Computed values

Q: What does DFT (r2SCAN) give for CsHgBrICl (P2<sub>1</sub>/m, monoclinic)?
A: The enthalpy of formation is -1.25 eV per atom.

Task: estimate the MACE-MPA-0 (machine-learned potential) result for Ti<sub>2</sub>Co<sub>3</sub>Ir (R-3m, rhombohedral).
Answer: enthalpy of formation -0.41 eV per atom

Q: What does MACE-MPA-0 (machine-learned potential) give for magnesium zirconate (MgZrO<sub>3</sub>) (Pnma, orthorhombic)?
A: The enthalpy of formation is -3.13 eV per atom.

Q: What does MACE-MPA-0 (machine-learned potential) give for ordered LaAs<sub>0.2</sub>P<sub>0.6</sub>Sb<sub>0.2</sub> (Cm, monoclinic)?
A: The enthalpy of formation is -1.50 eV per atom.

Task: estimate the DFT (r2SCAN) result for KRbZrCl4Br2 (I-4).
Answer: enthalpy of formation -2.16 eV per atom

Task: estimate the hybrid DFT (HSE06) result for Fe<sub>4</sub>PdNi<sub>7</sub> (Cmmm, orthorhombic) (remark: doubtful: it includes the strain energy of another functional's geometry).
Answer: enthalpy of formation -0.10 eV per atom

Task: estimate the SevenNet-0 (machine-learned potential) result for InAu3Sn3 (R-3).
Answer: enthalpy of formation -0.15 eV per atom

Q: What does DFT (r2SCAN) give for InSbO<sub>3</sub> (R3m, rhombohedral) (remark: doubtful: it includes the strain energy of another functional's geometry)?
A: The enthalpy of formation is -1.60 eV per atom.

Task: estimate the SevenNet-l3i5 (machine-learned potential) result for Eu<sub>2</sub>Co<sub>3</sub>RuSi<sub>4</sub> (C222, orthorhombic).
Answer: enthalpy of formation -0.69 eV per atom

Task: estimate the r2SCAN+D3(BJ) result for Bi4Te3SeS2 (Cm).
Answer: enthalpy of formation -0.38 eV per atom

Q: What does DFT (LDA) give for a 2D sheet of PbZnO<sub>2</sub> (P4mm, tetragonal) (layer number N = 1)?
A: The enthalpy of formation is -1.20 eV per atom.

Task: estimate the DFT (LDA) result for Sr<sub>3</sub>PdCu (P2<sub>1</sub>/m, monoclinic) (remark: doubtful: it includes the strain energy of another functional's geometry).
Answer: enthalpy of formation -0.22 eV per atom

Task: estimate the DFT (LDA) result for Zr<sub>2</sub>MoCu (P4/mmm, tetragonal) (remark: doubtful: it includes the strain energy of another functional's geometry).
Answer: enthalpy of formation -0.10 eV per atom

Q: What does DFT-PBEsol give for Rb<sub>2</sub>PdSSe (Imm2, orthorhombic)?
A: The enthalpy of formation is -0.91 eV per atom.

Q: What does SevenNet-l3i5 (machine-learned potential) give for Mg2HfPt3 (P-3m1)?
A: The enthalpy of formation is -0.99 eV per atom.

Q: What does DFT-PBEsol give for SrAu<sub>3</sub>Si<sub>2</sub> (C2/m, monoclinic)?
A: The enthalpy of formation is -0.45 eV per atom.